bimolecular gas-phase exchange TiHF3 + SiH4 → TiH2F2 + SiH3F by ωB97M-V//ωB97X-D3(BJ) (remark: not checked against measurements; the saddle lies below the separated products) -> Δ‡H at 298 K (singlet PES, referenced to separated reactants) 86.6 kJ mol⁻¹
tetragonal (P42/nmc) Hf0.5Zr0.5O2 with Y on 6.25% of the cation sites and H on 3.12% of the anion sites, stress-free, one quasi-random Hf15Zr15Y2O62H2 cell by HSE06 on r²SCAN+rVV10 geometries (remark: not checked against measurements) -> theoretical electronic band gap (counting any defect levels) 5.5 eV
the reaction BHOC(CH3)(CHC(CH3)(O))* → acac* + BH* on Ir(100), acac: acetylacetonate by rev-vdW-DF2 (remark: not checked against measurements) -> ΔE of reaction with adsorbates at infinite separation -0.39 eV
additional C atom in a-Ti35Si22N43, one amorphous cell, bottleneck saddle of the minimum-barrier percolation path, Si 1.87 Å, Ti 1.97 Å, Ti 1.98 Å nearby, zero-point energy excluded by r²SCAN (remark: not checked against measurements; a cell of the glass isn't fully settled; the settled glass's own saddles weren't calculated, which makes the barrier unsure; for H in metallic glasses such barriers are mostly above the measured ones; a learned potential made the glass) -> E_a,perm per atom (diamond reference) 2.12 eV
Ga-Zn-O in the amorphous phase (Ga:Zn at. ratio 2:1), Ga atom (bonded to 4 O; 3.17 Å from the defect) at an O vacancy holding one H (charge -1; as H on metal; the missing O was bonded to 2 Ga and 1 Zn; nearest metals Zn at 1.8 Å, Ga at 1.8 Å, Ga at 2.4 Å, Ga at 3.0 Å and Ga at 3.2 Å) by r²SCAN (remark: not checked against measurements; a learned potential made the glass; it may ionize in a larger cell; metals trap two of the electrons; without the cell's charged background, about 0.2 eV higher per unit of positive charge; with the core hole its sign may differ) -> initial-state Ga 1s binding energy relative to the average for gallium in the defect-free film 0.36 eV, initial-state contribution to the Ga 1s binding energy shift, referenced to the same atom with no defect present -0.04 eV
4H-SiC, N_{C}–V_{C} center, C(h) and C(k) sites, total magnetization 1 μ_B (q = +2) and 0 μ_B (q = +1) by r²SCAN (remark: a lower electronic state was found; the pair isn't bound at some charges; the carrier changes its orbital on the way; such barriers missed their lab check, and real ones can be far lower) -> height of the crossing point above the initial-state minimum in the configuration coordinate diagram, hole capture at q = +1 0.04 eV, non-radiative hole-capture barrier by Marcus theory, starting from charge state +1 0.03 eV
As substituting for one Ru atom at a depth of 4.4 Å in Ru(10-11) by rev-vdW-DF2 -> h_As above the clean-surface top atomic plane -4.38 Å, As offset from the lattice site 0.02 Å, nearest-neighbor As–Ru distance 2.66 Å, Bader charge on As -0.04 e, maximum displacement of the host atoms 0.05 Å
zinc-blende Si0.5Ge0.5, Sn_{Ge}–V_{Si} center, an ordered alloy, charge +1, spin 1/2, about Cs symmetry, nucleus: Si with 4 Ge at 2.39 to 2.42 Å, 6.01 Å from the atom with the most spin, mean of 2 alike by HSE06 (remark: sensitive to the k-mesh; the isotropic part lacks core polarization) -> smallest-magnitude principal value of the ²⁹Si hyperfine tensor -0.02 MHz, ²⁹Si A-tensor principal component of second-largest magnitude -0.58 MHz, ²⁹Si principal hyperfine coupling constant of largest magnitude -10.1 MHz